Si(111), with one OH on each top Si atom, band of the O-H stretch of OH bonded to Si (3 modes per cell) at the reacting site after the step O-H* + SiMe3(NMe2) → O-SiMe3* + HNMe2, 1.2 nm² cell by DFT (PBEsol) (remark: not checked against measurements; an idealized termination; the product may have lower forms; rough, from few k-points) -> IR band intensity per simulation cell (sum over both field directions parallel to the surface) 530 km/mol
(001)-oriented polar orthorhombic HfO₂ (space group Pca2_1) between short-circuited (110)-oriented tungsten electrodes, 8 cation planes thick, bcc W strained to fit the film, abrupt single-domain model, polarization counted from cubic fluorite, with 1/2 N added for each outermost cation at its top interface, at the bottom electrode by r2SCAN+rVV10 (remark: this method missed its lab check; includes any change in the interface's bonding) -> change in electron barrier height on polarisation reversal (pointing away from the electrode minus towards it) -0.57 eV, effective screening length λ_eff -0.044 Å
N₂O* → NO* + N* on Ir(111) with 1.9 hfac ligands per nm² preadsorbed, 1.61 nm² cell, hfac: hexafluoroacetylacetonate by rev-vdW-DF2 (remark: this method missed its lab check on clean surfaces' barriers; the barrier may be far too high, as the top wasn't joined to the reactant; no saddle, as the path falls straight to the products) -> peak energy of the proposed reaction pathway with respect to the adsorbed reactant 0.30 eV, energy at the proposed path's maximum minus that of the non-interacting adsorbed products 1.56 eV, barrier along the proposed path, relative to the gas-phase reactant -0.14 eV
oxygen vacancy with 2 incorporated hydrogen atoms near the interface of monoclinic HfO₂(001) on amorphous SiO₂, within monoclinic HfO₂, 0.7 Å away from interface no. 1 by hybrid DFT (HSE06) (remark: one site in one model) -> total spin magnetization in charge state 0 0.00 μ_B
HO₂⁻(aq) oxidation of the Si–C bond of the SiC or SiCO cluster model Si(OH)F₂–CH₂SiH₃, extra explicit H2O: 3, etchant: 1 mol/L, reaction type: multistep oxidation by r2SCAN-D4/SMD//B3LYP-D4 (remark: this method missed its lab check) -> Gibbs energy change ΔG for forming the prereaction complex from the separated reactants at 25 °C -26.5 kJ mol⁻¹, ΔG_TS1 relative to the sum of the isolated reactants (Si–O bond making, T = 25 °C) 9.0 kJ mol⁻¹, G(adduct intermediate) − G(separated reactants) at 25 °C -20.0 kJ mol⁻¹, Gibbs energy of the second transition state relative to the separated reactants (C-O forms, Si-C breaks and O-O breaks, 25 °C) 26.6 kJ/mol, Gibbs free energy change from the separated reactants to the product complex at 25 °C -340.3 kJ mol⁻¹
anatase titanium dioxide, interstitial Br diffusion, path: the lowest for long-range travel, charge +1 by hybrid DFT (HSE06) (remark: not checked against measurements) -> migration barrier 1.09 eV, migration volume (positive if pressure raises the barrier) 1.9 Å3, slope of migration energy vs. tensile biaxial strain in the (001) plane -109 meV/%, (∂E_m/∂ε)_min over orientations, uniaxial stress along [100], tension positive -200 meV/%, maximum strain derivative of the migration barrier over orientations, uniaxial stress along [100] (tensile strain positive) 114 meV/%
GaN with dual cation substitution by Zn (8.33%) and Ti (8.33%) in the layered-hexagonal (h-BN-type) phase, layers held planar, lattice-matched in plane to wurtzite (0001), biaxially strained by -2%, one SQS supercell (Ga₄₀Zn₄Ti₄N₄₈) by DFT (PBEsol) (remark: not checked against measurements) -> unit-cell edge length a 3.135 Å, cell length c 5.178 Å
gaseous C2HF, name: fluoroacetylene by binary-encounter-Bethe (BEB) theory on G0W0 levels//ωB97X-D3(BJ) (remark: this method missed its lab check) -> peak total electron-impact ionisation cross-section 5.06 Å²
β-silicon nitride, Hg-for-Si substitution (Hg_Si), charge 0, spin 1, about Cs symmetry, nucleus: Si with 4 N at 1.71 to 1.74 Å, 4.19 Å from the atom with the most spin, mean of 2 alike by PBEsol on HSE06 geometries -> spin-up minus spin-down electron count in the atom's Voronoi cell 0.003 electrons
bilayer of HfSSe (Se-Hf-S from the bottom) on HfS₂ in AbC AcB stacking, stacking written from the bottom layer up, anion sites capitalized, lattice mismatch fully accommodated by strain by HSE06 on r2SCAN+rVV10 geometries (remark: not checked against measurements) -> calculated band gap E_g 1.41 eV
substitutional Au on the Hf site in amorphous Hf₄₁Si₁₁N₄₈, mean of the per-site values by RPBE on r2SCAN geometries (remark: not checked against measurements; a learned potential made the glass; some hops end in hardly any well; sites were chosen for an easy hop of the host's atom) -> barrier to jump into a neighbouring Hf vacancy 0.61 eV
reaction Rh(CH2CHCHCH2)(Cp)* → Rh(Cp)* + CH2CHCHCH2* on Rh(111) precovered with 7.6 CO per nm², simulation cell of 1.57 nm² in the surface plane by harmonic transition-state theory on optB88-vdW//rev-vdW-DF2 (remark: the same calculation in rev-vdW-DF2 missed its lab check on clean surfaces' barriers; an adsorbate's ring lies on the surface, and has nearly left its metal; a lower path may have been missed; DFT didn't follow the whole path; may be too fast, as any rise to the separated fragments isn't counted) -> log10 of the forward rate coefficient in s⁻¹ at 200 °C 2.7, log10 of the forward rate coefficient in s⁻¹ at 300 °C 4.4, log10 of the forward rate coefficient in s⁻¹ at 400 °C 5.7